1. Pd5Co (P-62m, hexagonal): DFT-PBEsol density of states within about 0.2 eV of the Fermi level 1.383 states/eV per atom, spin polarisation near the Fermi level -71.55 %, shear modulus (Hill average) 59.70 GPa, Young's modulus (Hill average) 163.2 GPa, elastic constant C11 305.1 GPa, elastic constant C12 161.6 GPa
2. Bi2GaScS6 (Pm, monoclinic): WC formation energy -0.8 eV per atom
3. SnLaKF6 (P3, trigonal): DFT-PBEsol volume 15 Å³ per atom
4. MgPbSrO2ICl (Cm, monoclinic): DFT-PBEsol transverse speed of sound in a polycrystal 1.779 km/s, elastic Debye temperature 207.7 K
5. Zn3Cd3S2Te4 (Cm, monoclinic): r2SCAN+D3(BJ)-ATM volume 28 Å³ per atom
6. HfMgN2 (R-3m, rhombohedral): DFT-HSE06 computed band gap 1.8 eV
7. FeMnB2 (Amm2, orthorhombic), biaxially strained by +3% in the (001) plane: MACE-MPA-0 (machine-learned potential) (remark: without LO-TO splitting) highest zone-center phonon 658 cm⁻¹
8. IrCrTa2 (P4/mmm, tetragonal), biaxially strained by -1.2% in the (001) plane: AM05 density of states within about 0.2 eV of the Fermi level 0.680 states/eV per atom, mean Fermi velocity 3.732 10⁵ m/s
9. Mn2Sc3Mg (P4/mmm, tetragonal), at the lattice parameters of MgSc3Ru2: DFT-r2SCAN (remark: doubtful) lowest optical phonon at the zone centre (negative if imaginary) 87.00 cm⁻¹
10. Al2Co3Mn (P4/mmm, tetragonal): DFT-r2SCAN density of states within about 0.4 eV of the Fermi level 0.579 states/eV per atom, spin polarisation near the Fermi level 25.09 %, largest spin moment on one atom 3.184 μB
11. Sn2CaO5 (C2/c, monoclinic): AM05 electron effective mass 0.30 electron masses
12. In4TeSeS2 (R3m, rhombohedral): vdW-DF-cx computed band gap 0.2 eV
13. AlLa2Si2 (Immm, orthorhombic), at the lattice parameters of Y2AlSi2: DFT-r2SCAN mean distance to the nearest neighbour 2.702 Å, mean distance from the La site to its 15 nearest neighbours 3.289 Å
14. ScPdAg (I4mm): DFT (LDA) formation energy -0.6 eV per atom
15. Cd2Pb2S3Te (Pm, monoclinic): optB88-vdW computed band gap 0.8 eV
16. α-Ta2C (P-3m1): DFT-HSE06 density of states within about 0.4 eV of the Fermi level 0.202 states/eV per atom
17. Cu4Pd (I4/m, tetragonal): DFT-PBEsol density of states within about 0.2 eV of the Fermi level 0.325 states/eV per atom
18. Si5C (P3m1): MACE-MPA-0 (machine-learned potential) (remark: without LO-TO splitting) highest zone-center phonon 638 cm⁻¹
19. VSiO2 (R-3m, rhombohedral): DFT-PBEsol computed band gap 0.0 eV
20. Cd4S3Se (I4/mmm, tetragonal): optB88-vdW (remark: without LO-TO splitting) highest zone-center phonon 234 cm⁻¹
21. Au3Al (R-3m): DFT-HSE06 (remark: doubtful) mean Fermi velocity 8.124 10⁵ m/s
22. Ga3Co4Mn (R-3m, rhombohedral), biaxially strained by -2.4% in the (0001) plane: DFT-HSE06 computed band gap 0.0 eV
23. Zr2N2O (I4/mmm): LDA (VWN) (remark: doubtful) electron effective mass 0.33 electron masses
24. MgPb2S3 (P-3m1, trigonal): DFT-PBEsol hole mass (harmonic mean over directions) 0.225 m_e, shear modulus (Hill average) 32.62 GPa, Young's modulus (Hill average) 83.84 GPa, elastic constant C11 99.65 GPa, elastic constant C12 42.08 GPa
25. Zn3V (Fmmm, orthorhombic): DFT-PBEsol density of states within about 0.4 eV of the Fermi level 0.729 states/eV per atom, spin polarisation near the Fermi level 57.23 %, highest zone-centre vibration of the computed cell 259.3 cm⁻¹, largest spin moment on one atom 2.007 μB
26. Al2Te2BrI (Cm): DFT-r2SCAN (remark: doubtful) electron effective mass 0.36 electron masses
27. KCsS2 (Imm2, orthorhombic): rMS-RPBEl formation energy -0.9 eV per atom
28. SnGe12Si3 (P3m1, trigonal): PET-OMAD-S (machine-learned potential) volume 23 Å³ per atom
29. InAlZnY3 (I4/mmm, tetragonal): DFT-HSE06 bulk modulus 64 GPa
30. PdRuHf2 (P4/mmm, tetragonal): PET-OMat-S (machine-learned potential) volume 18 Å³ per atom
31. Na2MoBr6 (R-3), -1.5% uniaxial strain along [11-20]: r2SCAN+rVV10 volume 28 Å³ per atom
32. Al2PtNb (P4/mmm, tetragonal), -1.5% [001] uniaxial strain: DFT-HSE06 (remark: without LO-TO splitting) highest zone-center phonon 346 cm⁻¹